Calculated properties

added chlorine atom in amorphous Ti₃₅Si₂₂N₄₃, averaged over supercells, most stable site in each by DFT-r2SCAN (remark: a most stable site has a host atom moved to another place, and a lower one may have been missed; a learned potential made the glass) → coordination number of Cl 5.3